Sc2IrPd [Fm-3m, cubic] | DFT (PBEsol) | net magnetic moment: 0.00 μB per atom
BaOsN2 [P4/mmm, tetragonal] | DFT (r2SCAN) | net magnetic moment: 0.00 μB per atom
In2TeSe2 [Cm, monoclinic] | DFT (PBE) | net magnetic moment: 0.00 μB per atom
Pb2GeSe3 [P-3m1, trigonal] | r2SCAN+rVV10 | net magnetic moment: 0.00 μB per atom
AgTi2Si2N5 [P-3m1] | r2SCAN+rVV10 | net magnetic moment: 0.00 μB per atom
cubic cadmium telluride | r2SCAN+rVV10 | net magnetic moment: 0.00 μB per atom
LiAuO2 [C2/m, monoclinic] | r2SCAN+rVV10 | net magnetic moment: 0.00 μB per atom
Rb2SnCl6 (rubidium hexachlorostannate) [Fm-3m, cubic] | r2SCAN+rVV10 | net magnetic moment: 0.00 μB per atom
Nb6PdHg [Pm-3, cubic] | DFT-LDA | net magnetic moment: 0.00 μB per atom
BaAu4Sn12 [Im-3, cubic] | DFT (r2SCAN) | net magnetic moment: 0.00 μB per atom
YPd4In3 [Im-3m, cubic] | DFT (r2SCAN) | net magnetic moment: 0.00 μB per atom
BaTaS3 [P63/mmc] | r2SCAN+rVV10 | net magnetic moment: 0.00 μB per atom
KHoS2 [P63/mmc, hexagonal] | r2SCAN+rVV10 (remark: 4f moments left out) | net magnetic moment: 0.00 μB per atom
LiIBr2 [P42/m] | r2SCAN+D4 | net magnetic moment: 0.00 μB per atom
CsErCdTe3 [Cmcm, orthorhombic] | DFT (r2SCAN) (remark: 4f moments left out) | net magnetic moment: 0.00 μB per atom
SrW2P2 [P-6m2, hexagonal] | DFT (PBE) | net magnetic moment: 0.00 μB per atom
VSbO4 [C2/c] | DFT (r2SCAN) | net magnetic moment: 0.00 μB per atom
FrB3O5 [P41, tetragonal] | DFT (r2SCAN) | net magnetic moment: 0.00 μB per atom
NbMo [Pm-3m] | DFT (r2SCAN) | net magnetic moment: 0.00 μB per atom
KLiSiF6 [F-43m, cubic] | r2SCAN+rVV10 | net magnetic moment: 0.00 μB per atom
LaCuTeS [P21/c, monoclinic] | r2SCAN+rVV10 | net magnetic moment: 0.00 μB per atom
LaLuAl2O6 [Pmc21, orthorhombic] | DFT (r2SCAN) | net magnetic moment: 0.00 μB per atom
NaInS2 [I-42d, tetragonal] | DFT (r2SCAN) | net magnetic moment: 0.00 μB per atom
CdTaSbO6 [P312, trigonal] | hybrid DFT (HSE06) | net magnetic moment: 0.00 μB per atom